DFT results

compound  space group  functional  result
Ti2Mn2RhIrGa2  P-4m2  DFT-r2SCAN  principal component of the electric field gradient at the iridium site -1.25 ×10²¹ V/m²; Ir quadrupolar asymmetry parameter ηQ 0.00; size of the Ir NMR quadrupolar coupling CQ 24.6 MHz; highest ν_NQR(Ir) 12.3 MHz
rhombohedral Ba8I4PtS3  R-3m  r2SCAN+rVV10  energy above the convex hull 17 meV atom⁻¹; E_coh per atom 4.28 eV/atom; DOS at the Fermi level 0.45 per eV per atom; bare Sommerfeld coefficient 17.1 mJ/(mol K²); theoretical density 5.22 g/cm^3; formation energy with SOC -1.835 eV/atom